DFT results

We ran r2SCAN+rVV10, for the best-conducting or the mean polarisation on tetragonal Al5GeNa (space group #129) (wavelength: 633, thickness: 10) and found that its energy of the lowest plasmon for the best-conducting or the mean polarisation is 15.17 eV. We ran r2SCAN+rVV10, for the best-conducting or the mean polarisation on BaPt2Ge2 (space group P4/nmm) (remark: above a zero of ε1 at 3.26 eV that is too damped to count) and found that its energy of the lowest plasmon for the best-conducting or the mean polarisation is 12.66 eV.